| Formula | Space group | Theory | Remark | Formation energy [eV/atom] |
|---|---|---|---|---|
| LiBa2CuP2 | P-6m2 | r2SCAN | - | -1.0 |
| orthorhombic TaCoNi | Imma | SevenNet-l3i5 (machine-learned potential) | - | -0.3 |
| trigonal Pb5SnS5Te | P3m1 | optB88-vdW | doubtful: it includes the strain energy of another functional's geometry | -0.6 |
| Zn2GeSiSbP3 | P1 | PET-MAD-S 1.6 (machine-learned potential) | - | -0.2 |
| trigonal Sn3S2Se4 | P3m1 | LDA | doubtful: it includes the strain energy of another functional's geometry | -0.3 |
| orthorhombic SnPtSe4 | Imma | r2SCAN | - | -0.5 |
| rhombohedral Cd3ZnSTe3 | R3m | PBEsol | - | -0.4 |
| tetragonal MgCu2SiTe4 | I-42m | PBEsol | - | -0.2 |
| WNb2C3 | Amm2 | r2SCAN | - | -0.2 |
| monoclinic Be3MgCd2Se6 | C2 | PBEsol | - | -0.7 |
| monoclinic Mg2SiGeN4 | Pc | r2SCAN+D3(BJ) | doubtful: it includes the strain energy of another functional's geometry | -1.1 |
| InAlCl6 | C2 | vdW-DF-cx | - | -1.6 |